Computed values

| Compound | Space group | Case | Functional | Remark | Result |
|---|---|---|---|---|---|
| zinc-blende gallium monoarsenide | F$\bar{4}$3m | nearest-neighbor S$_\text{As}$–Mg$_\text{Ga}$ pair, charge 0, C3v symmetry | HSE06 at r2SCAN's lattice | - | mean distance from S to 3 Ga neighbours (for the defect's S, 64-site cell, one k-point) 2.447 Å; bond length Mg-S (at the defect, 64-site cell, one k-point) 2.492 Å |
| InP | F-43m | interstitial H at the In core of the 30° Shockley partial, Burgers vector 1/6⟨112⟩, line along ⟨110⟩, glide plane (111), core structure: glide set, with its core atoms paired along the line, one defect per 16.7 Å of line | DFT (r2SCAN) | - | distance from H to its nearest atom (in the bulk, charge +1) 1.42 Å; Löwdin charge of H (in the bulk, charge +1) -0.02 e |
| gaseous BMe2(Me-amd) | - | name: (N,N'-dimethylacetamidinato)dimethylborane | binary-encounter-Bethe (BEB) theory on Hartree-Fock orbitals with an ωB97M-V threshold | not checked against measurements | total electron-impact ionization cross section at 70 eV 21.8 Å²; total electron-impact ionization cross section at 100 eV 21.3 Å²; total electron-impact ionization cross section at 200 eV 17.0 Å²; total electron-impact ionization cross section at 500 eV 9.97 Å²; total electron-impact ionization cross section at 1000 eV 6.04 Å² |
| 4H-carborundum | - | substitutional vanadium impurity at the silicon site neighboring a substitutional fluorine impurity at the carbon site, 4H polytype, charge +1, spin 3/2, on the hexagonal site of C and the quasi-cubic site of Si, about C1 symmetry, nucleus: Si with 4 C at 1.86 to 1.89 Å, 3.12 Å from the atom with the most spin | hybrid DFT (HSE06) | this charge is never the stable one; a state with opposed spins is lower; the ground state is unsure; the isotropic part lacks core polarization | isotropic ²⁹Si hyperfine coupling a -12.1 MHz; axial ²⁹Si hyperfine coupling b (A∥ = a + 2b) -0.61 MHz |
| β-Ga2O3 | C2/m | interstitial Li, charge +1 | PBEsol (partly with r2SCAN force constants) + T-matrix | not checked against measurements; the defect's scattering is probably a little low; a charged defect's resonance can depend on the cell's size | lowest resonant phonon-scattering frequency (sharp or broad, from the scattering phase shifts) 2.4 THz |
| cubic scandium sesquioxide | - | nearest-neighbor Va$_\text{O}$–F$_\text{O}$ pair, in the lowest form on its migration path | DFT (PBEsol) | the pair may not be bound; a rival form or path lies close; not checked against measurements | lowest principal value of the elastic dipole (positive if it expands the crystal) (charge +3, Fermi level at the valence band top) 2.9 eV; middle principal value of the elastic dipole (positive if it expands the crystal) (charge +3, Fermi level at the valence band top) 6.6 eV; highest principal value of the elastic dipole (positive if it expands the crystal) (charge +3, Fermi level at the valence band top) 8.6 eV |
| intact Al-O bond near the interface of a-Al$_{2}$O$_{3}$ on SnO(001) | - | 0.4 Å into the amorphous Al2O3 from interface 1, total charge 0, reaction: Al-O + HF → Al-F + H-O | HSE06+D3(BJ) | one path at one site in one model; the bonds that change differ from those named; an end point may not be fully relaxed; may include a change elsewhere in the stack; more than one step, with one saddle converged; HSE06 and r2SCAN have different tops; not checked against measurements | reverse barrier 1.16 eV |
| sphalerite-type cadmium(II) telluride | - | nearest-neighbor Va$_\text{Te}$–Va$_\text{Te}$ pair, charge 0 | DFT (r2SCAN) | such values missed their lab check, which had only other elements | initial-state Te 3d binding-energy shift from the perfect crystal (mean over 2 atoms 5.1 Å from the defect's centre) -0.05 eV; initial-state Te 3d binding-energy shift from the perfect crystal (mean over 2 atoms 5.4 Å from the defect's centre) -0.15 eV; initial-state Cd 3d binding-energy shift from the perfect crystal (one atom 5.6 Å from the defect's centre) 0.37 eV; initial-state Te 3d binding-energy shift from the perfect crystal (one atom 6.4 Å from the defect's centre) 0.06 eV; initial-state Te 3d binding-energy shift from the perfect crystal (mean over 2 atoms 6.8 Å from the defect's centre) -0.18 eV |
| titanium (Ti) | P6$_{3}$/mmc | S–vacancy complex, S next to 10 Ti, including the vacancy's formation, S taken from S2 gas | PBEsol on rescaled r2SCAN geometries | not checked against measurements | solution energy (without zero-point energy) -2.23 eV; solution energy (with zero-point energy from r2SCAN) -2.21 eV |
| hydroxylated monoclinic ZrO2(-111), with 4.5 bridging OH per nm² | - | Cl atom (bonded to Hf, and to Zr of the surface; accepting an H bond from O; one of 2 alike) of intact adsorbed HfCp2Cl2, coverage 0.75 per nm² | HSE06 ΔSCF on r2SCAN+rVV10 geometries | its lab check passed, but had no case like this; partly dissociated, with a bond stretched by over 18%; at best metastable, as a reacted form is lower; a bond of the surface opens | core-level Cl 2p3/2 binding energy (from the vacuum level of the adsorbate-free surface, calibrated to one measured line) 203.46 eV |
| TiC | Fm-3m | (211) surface, 15.9 Å slab, relaxed in the 1×1 cell, a cut that shares one atomic plane's atoms between the two sides, with C outermost on one side and Ti on the other, on the side cut with C outermost, for the Ti atom 1.66 Å below the outermost atom | DFT (r2SCAN) | may depend on the slab's thickness; r2SCAN probably overstates the clean faces' magnetism; the clean faces are a reconstruction, which may need heat to form | outward displacement from the bulk site -0.21 Å; lateral displacement from the bulk site 0.03 Å; Bader charge 1.72 e; shortest Ti-C distance 1.985 Å; atomic magnetic moment 0.00 μB |
| tetragonal (P42/nmc) phase of Hf$_{0.5}$Zr$_{0.5}$O$_{2}$ doped with Be on 3.12% of cation sites, with 1.56% of the O sites vacant for charge compensation | - | clamped to the polar phase's (001) plane at -2% biaxial strain, in its own lowest orientation, one quasi-random Zr16Hf15BeO63 cell | r2SCAN+rVV10 | this method missed its lab check | energy relative to the polar Pca21 film 13.3 meV per formula unit |
| Br adsorbed on free-standing single-layer 2H-MoSe$_{2}$ | - | - | rev-vdW-DF2 | not checked against measurements | binding energy of the free neutral atom to the sheet (positive if bound) 0.96 eV |
| (Bi, F) co-doped rutile TiO$_{2}$ with 1 Bi replacing Ti and 1 F replacing O in 16 formula units | - | lowest arrangement found, stress-free, space group Fmm2, the ideal rutile cell's axes a ≤ b | r2SCAN+rVV10 | this method missed its lab check; the rutile cell can't hold a distortion that may lower it; functionals disagree on whether it's polar; the cell is polar, so this may be a frozen ferroelectric's response; undoped rutile TiO2 comes out much too soft | soft-mode frequency along a 29 cm-1; soft-mode frequency along b 29 cm-1; soft-mode frequency along c 39 cm-1; soft-mode share of the ionic permittivity along a 0.13; soft-mode share of the ionic permittivity along b 0.13; soft-mode share of the ionic permittivity along c 0.74 |
| alpha-aluminum(III) oxide | R$\bar{3}$c | nearest-neighbor H$_\text{i}$–Zn$_\text{Al}$ pair, charge -1, spin 1/2, about C3 symmetry, nucleus: O with 3 Al at 1.81 to 1.91 Å and 1 Zn at 1.99 Å, 2.11 Å from the atom with the most spin, mean of 3 alike | hybrid DFT (HSE06) | this charge is never the stable one | principal ¹⁷O hyperfine value (smallest in size) -31.0 MHz; principal ¹⁷O hyperfine value (middle in size) -31.2 MHz; principal ¹⁷O hyperfine value (largest in size) -62.2 MHz; core-polarization part of the isotropic ¹⁷O hyperfine coupling 7.89 MHz |
| NbC | Fm-3m | B trapped at a vacancy of Nb | DFT (r2SCAN) | not checked against measurements | log10 of the vacancies per host atom needed to trap half of the B (100 °C) -44.1; log10 of the vacancies per host atom needed to trap half of the B (400 °C) -24.7; log10 of the vacancies per host atom needed to trap half of the B (800 °C) -15.6 |
| a free-standing (001) film of 6 cation layers cut from antipolar orthorhombic (Pbca) Hf0.5Zr0.5O2 | - | indexed on a 10.0 × 5.2 × 5.1 Å cell, Hf and Zr in alternate planes, bare, doped with 2 La for Hf and 1 O vacancy per 53 Å² cell, dopants in the second cation layer | r2SCAN+rVV10 | not checked against measurements | mean change on doping in the bond vectors of cation layer 1 (counted from the face near the dopants) 0.96 Å; mean change on doping in the bond vectors of cation layer 2 (counted from the face near the dopants) 0.97 Å; mean change on doping in the bond vectors of cation layer 3 (counted from the face near the dopants) 0.36 Å; mean change on doping in the bond vectors of cation layer 4 (counted from the face near the dopants) 0.05 Å; mean change on doping in the bond vectors of cation layer 5 (counted from the face near the dopants) 0.02 Å; mean change on doping in the bond vectors of cation layer 6 (counted from the face near the dopants) 0.01 Å |
| (0001) surface of β-Si$_{3}$N$_{4}$ with 6.0 NH$_{2}$ nm⁻² and 6.0 NH nm⁻² | - | etch step (*N)2TiF2 + HF(g) + H2O(g) → (*N)TiF3 + *NH + H2O(g) (HF breaking the Ti-N back bond, with H2O as the proton's relay; once the site has reacted with 1 HF; Ti in place of the reacting Si atom; the site also has a dative bond to *NH2), 1.50 nm² cell | rev-vdW-DF2//r2SCAN+rVV10 | r2SCAN+rVV10 missed its lab check on barriers | activation barrier (from the adsorbed state) 0.88 eV; transition-state energy (relative to the separated reactants) -0.48 eV; reverse barrier (from an intermediate) 0.81 eV |
| fluorinated m-HfO$_{2}$($\bar{1}$11), F areal density 18.3 × 10¹⁴ cm⁻² | - | etch step *HfF4 + *O + HF(g) + HF(g) → *HfF4-F + *O-H + HF(g) (HF splitting its H-F bond over HfF4 and O, with a second HF as the proton's relay), at a site where one Hf atom starts bonded to O at 1.96, O at 1.98, O at 2.22, F at 2.01, F at 2.05, F at 2.14, F at 2.34 Å, 1.31 nm² cell | HSE06-D3(BJ)//r2SCAN+rVV10 | not checked against measurements; the surface is metastable, as it has a lower form | co-adsorption energy of both molecules before reaction (negative if bound) -1.15 eV; reaction energy (from the separated reactants to the separated products) 0.65 eV |
| RuO$_{4}$/Al(CH$_{3}$CH(CH$_{2}$)CH$_{3}$)3 thermal ALD process for RuAl on Al/Ru-terminated RuAl(110) | - | doses: 10 Pa for 2 s then 100 Pa for 10 s, with 5 s purges | a mean-field microkinetic model on RPBE//rev-vdW-DF2 (worse than guessing on published processes) | this model missed its lab check; saturation is unsure, as dense layers rebuild the surface; no growth of RuAl, with solid Al2O3 favoured; that may be false, as this functional puts deposition too far uphill | net Al growth per cycle (400 °C) 0.00 atoms/nm²; net Ru growth per cycle (400 °C) 0.00 atoms/nm² |
| decomposition of surface-bound NHNH to surface-bound NHN and hydrogen adatom on Ir(100) | - | - | optB88-vdW//rev-vdW-DF2 | the same calculation in rev-vdW-DF2 missed its lab check | activation barrier from the adsorbed reactant 1.18 eV; energy of the transition state relative to the gas-phase reactant -1.98 eV |
| H diffusion along the Σ17 (530)[001] symmetric tilt grain boundary in bcc Mo | - | - | DFT (PBEsol) | the same calculation in r2SCAN missed its lab check | energy of the substitutional H above the most stable state of H there 1.37 eV; energy of the interstitial H above the most stable state of H there 0.00 eV |
| amorphous In-Ga-Zn-O (In:Ga:Zn = 2:3:1) | - | O atom (bonded to 1 In, 1 Ga and 1 Zn at 1.80 to 2.11 Å), defect-free, quenched sample 8 | LAK on r2SCAN geometries | such values missed their lab check; a learned potential made the glass | quadrupole coupling C_Q of ¹⁷O 3.29 MHz |
| α-cristobalite SiO2(101) with 4.9 single silanols per nm² | - | reaction B-O-H* + InMe3 → B-O-InMe2* + CH4 (next cycle's ligand exchange; following O-H* + BCl3 → O-BCl2* + HCl and then O-BCl2* + H2O → O-BCl(OH)* + HCl and then O-BCl(OH)* + H2O → O-B(OH)2* + HCl; the grafted B is bonded to one O of the surface), 1.63 nm² cell | transition-state theory on r2SCAN+rVV10 | this method missed its lab check on barriers | log10 of the rate constant of crossing the barrier in s⁻¹ (from the adsorbed state, 300 °C) 7.8; log10 of the rate constant of crossing the barrier in s⁻¹ (from the adsorbed state, 400 °C) 8.5 |
| the Si adatom on Si-terminated MnP-type PdSi(001) | - | ideal cut, lowest-energy termination | r2SCAN + transition-state theory with r2SCAN vibrations | this method missed its lab check on pure metals' adatoms; its lowest form is Si vacancy plus 2 × Si adatom; a lower path may exist; a lower form of the defect may exist; may depend on the cell's size; this ideal face wouldn't be stable in equilibrium; an unusually large prefactor, for which the harmonic approximation is untested | log10 of the defect's own diffusion coefficient in cm²/s at 300 °C (across [010]) -10.3 |
| wurtzite AlN | P63mc | Y on Al's site next to Zn on Al's site, charge 0, spin 1/2, about Cs symmetry | r2SCAN on HSE06 geometries | - | net spin on all the Al atoms 0.00 electrons; net spin on all the N atoms 0.93 electrons; net spin on all the Y atoms 0.03 electrons; net spin on all the Zn atoms 0.04 electrons |
| antipolar orthorhombic (Pbca) HfO$_{2}$ doped with 6.25 cat.% Ba, charge-compensated by oxygen vacancies on 3.12% of the O sites | - | clamped to the polar phase's (111) plane at 0% biaxial strain, in its own lowest orientation, one quasi-random Hf30Ba2O62 cell | r2SCAN+rVV10 | - | effective coordination number of Ba 7.1; mean bond length of Ba 2.626 Å; effective coordination number of Hf 6.6; mean bond length of Hf 2.128 Å; effective coordination number of O 3.3; mean bond length of O 2.128 Å |
| gas-phase reaction Mo(MeCp)(CO)(NO) + Si(CH3)(OSiH3)3 → Mo(Si(OSiH3)3)(MeCp)(CH3)(CO)(NO) | - | second reactant: a molecular model of a methyl; surface modeled: a low-k organosilicate | PBE0-D3(BJ)//ωB97X-D3(BJ) | not checked against measurements; part of the path wasn't followed, so the barrier may be higher | activation enthalpy at 298 K (from separated reactants, singlet path) -15.5 kJ/mol |
| reactant complex of the gas-phase insertion SiH(N(CH3)2)3 + SiF2 → CH3N(CH3)Si(N(CH3)2)(SiHF2)N(CH3)CH3 | - | singlet | ωB97X-D3(BJ) | - | entropy at 298 K and 1 bar relative to the separated reactants -187.4 J/(mol K); N-Si distance (additional bond between the two reactants) 2.13 Å; N-Si Mayer bond order (additional bond between the two reactants) 0.48; total Hirshfeld charge on the first reactant's atoms 0.29 e |
| bulk MgF$_{2}$ crystal | P42/mnm | etch reaction MgF2(s) + CF3COOH(g) → MgF(CF3COO)(g) + HF(g) | rev-vdW-DF2//r2SCAN+rVV10 | only r2SCAN+rVV10 has a lab check's verdict | overall reaction energy per atom removed 3.44 eV |
| reaction [Ba(OH)(H$_{2}$O)$_{7}$]⁺(aq) ⇌ [Ba(OH)$_{2}$(H$_{2}$O)$_{6}$](aq) + H⁺(aq) | - | - | LC-ωPBE-D3(BJ)/SMD//B3LYP-D4 with no outer waters and a literature proton hydration energy | the same calculation in ωB97M-V/SMD missed its lab check; the method's mean absolute error on like measurements is 4.1 log units | pKa at 25 °C 18.6 |
| HfO$_{2}$/Ge(001) | - | O atom (bonded to 1 P at 1.69 Å, 1 Ge at 1.93 Å and 1 Hf at 2.30 Å; bonded to the added P; 0.1 Å into the amorphous HfO2 from the interface) at a Ge dangling bond (backed by two Ge and one O) with P in place of the Ge (charge 0; 0.3 Å into the Ge from the interface) in a stack | r2SCAN ΔSCF on HSE06 geometries | atoms' shifts narrowly missed their lab check; one small model of the interface; includes a wider rearrangement of the stack | core-level O 1s binding-energy shift (relative to the mean line inside the amorphous HfO2 without the defect) 2.38 eV |